First-principles data

When an O atom (bonded to 3 Hf at 2.02 to 2.11 Å; 2.7 Å from the defect's centre; 4.5 Å into the amorphous HfO2 from the other interface) at interstitial H (charge +1; 6.7 Å into the amorphous HfO2 from the interface) in a stack of a-HfO$_{2}$/ML-WSe$_{2}$ is calculated with HSE06 on HSE06+D3(BJ) geometries (remark: one small model of the interface; includes a wider rearrangement of the stack), the intrinsic-atomic-orbital (IAO) charge of O (ground state) is -0.77 e.
When the etch step (*O)SiF3 + HF(g) + H2O(g) → *OH + H2O(g) + SiF4(g) (HF breaking the last Si-O back bond, with H2O as the proton's relay; once the site has reacted with 2 HF) on α-quartz SiO2(10-10) with 7.6 vicinal silanols per nm² (1.31 nm² cell) is calculated with RPBE//r2SCAN+rVV10 (remark: not checked against measurements), the co-adsorption energy of both molecules before reaction (negative if bound) is -0.55 eV, the reaction energy (from the separated reactants to the separated products) is -0.77 eV, the reaction energy (from the separated reactants to the separated products, at the best site found) is -0.85 eV, the reaction energy (from the separated reactants to the adsorbed products, before desorption) is -0.36 eV and the desorption energy of both gaseous products is -0.41 eV.
We ran r2SCAN+rVV10 on the band of the symmetric Mo-O stretch of O bonded to Mo (one mode per cell) at the reacting site after the step N-H* + MoO2Cl2 → N-MoO2Cl* + HCl on TiN(111) with a full layer of NH in place of the next N layer (0.9 nm² cell) (remark: an idealized termination; the product may have lower forms) and found that its mean length of the stretching bonds is 1.712 Å and its Cartesian force constant between the bond's two atoms (along the bond) is 43.5 eV/Å².
We ran ωB97X-D3(BJ) on the reactant complex of the gas-phase oxidative addition Ru(tmm)(CO)2 + PH3 → RuH(PH2)(tmm)(CO)2 (singlet; tmm: trimethylenemethane) and found that its entropy at 298 K and 1 bar relative to the separated reactants is -157.1 J/(mol K) and its total Hirshfeld charge on the first reactant's atoms is -0.14 e.